Simulation summary

According to r2SCAN with HSE06 band edges, chlorine substituting for oxygen in WMg3O6 [#148] (at (0.02, 0.2, 0.4), Wyckoff 18f, defect E_form minimized over allowed chemical potentials) (remark: further charges may be stable) has a defect formation energy at the valence band maximum (q = +1) of -1.82 eV and a defect formation energy at the valence band maximum (q = 0) of 1.82 eV.

At the r2SCAN+rVV10 with HSE06 band edges level, vanadium substituting for nickel in CdI2-type NiO2 (μ_i fixed by the host's decomposition phases) (remark: further charges may be stable) shows a defect formation energy at the valence band maximum (q = +1) of 0.22 eV and a defect formation energy at the valence band maximum (q = 0) of 1.83 eV.

At the r2SCAN with HSE06 band edges level, interstitial H in CaLu2O4 [Pnma] (in the growth that favours it most) (remark: further charges may be stable) shows a defect formation energy at the valence band maximum (q = +1) of -1.68 eV and a defect formation energy at the valence band maximum (q = -1) of 4.93 eV.

At the r2SCAN+rVV10 with HSE06 band edges level, Y vacancy in YSbS3 [P21/m] (in the growth that favours it most) (remark: further charges may be stable) shows a defect formation energy at the valence band maximum (q = +3) of 1.30 eV, a defect formation energy at the valence band maximum (q = +2) of 1.48 eV, a defect formation energy at the valence band maximum (q = +1) of 1.60 eV, a defect formation energy at the valence band maximum (q = -1) of 2.22 eV and a defect formation energy at the valence band maximum (q = -3) of 2.94 eV.

According to r2SCAN with HSE06 band edges, chlorine substituting for selenium in PdSe [#135] (8g (0.4, 0.9, 0.25), in the defect's most favourable growth limit) (remark: further charges may be stable) has a defect formation energy at the valence band maximum (q = +1) of -0.10 eV and a defect formation energy at the valence band maximum (q = 0) of 0.81 eV.

At the r2SCAN with HSE06 band edges level, molybdenum substituting for carbon in 4H-SiC (growth environment in which the defect forms most readily, lattice site 2b (1/3, 2/3, 0.44)) (remark: further charges may be stable) shows a defect formation energy at the valence band maximum (q = +3) of 5.00 eV, a defect formation energy at the valence band maximum (q = +2) of 5.56 eV, a defect formation energy at the valence band maximum (q = +1) of 6.87 eV, a defect formation energy at the valence band maximum (q = 0) of 8.68 eV, a defect formation energy at the valence band maximum (q = -1) of 11.71 eV and a defect formation energy at the valence band maximum (q = -2) of 15.20 eV.

At the r2SCAN with HSE06 band edges level, aluminum substituting for zinc in Nb2ZnBa3O9 [#164] (at the allowed chemical potentials that minimize its formation energy) (remark: further charges may be stable) shows a defect formation energy at the valence band maximum (q = +1) of -3.45 eV.

According to r2SCAN+rVV10 with HSE06 band edges, tungsten substituting for protactinium in Sn2PaK3S6 [#12] (at the allowed chemical potentials that minimize its formation energy) has a defect formation energy at the valence band maximum (q = +1) of 1.13 eV, a defect formation energy at the valence band maximum (q = 0) of 1.97 eV, a defect formation energy at the valence band maximum (q = -1) of 3.05 eV and a defect formation energy at the valence band maximum (q = -2) of 4.38 eV.